Calculated properties

DFT-r2SCAN run on an N dangling bond (backed by two Si) with added H near the interface of Si3N4 on the polar faces of GaN, 1.8 Å into the amorphous Si3N4 from interface 2, the N face, (000-1), of GaN against Si3N4 (remark: one site in one model; a lower structure may be missing; a form with H as a separate proton is probably lower; not checked against measurements) finished: energy gain on capture of a free H atom (positive if bound) without change of the charge state 0 = 4.66 eV, binding energy relative to an isolated H atom (positive if bound) with the Fermi level at the valence band maximum of GaN = 4.66 eV